{"compound": "amorphous InGaZnO4", "system": "O atom (bonded to 2 In, 1 Ga and 1 Zn; 3.43 Å from the defect) at an O vacancy (charge +2; the missing O was bonded to 2 In and 1 Zn; nearest metals Zn at 2.0 Å, In at 2.1 Å, In at 2.3 Å, Zn at 2.7 Å and Zn at 3.1 Å)", "method": "LAK on r2SCAN geometries", "remark": "such values missed their lab check; a learned potential made the glass", "C_Q (e²qQ/h) of ¹⁷O [MHz]": -3.29}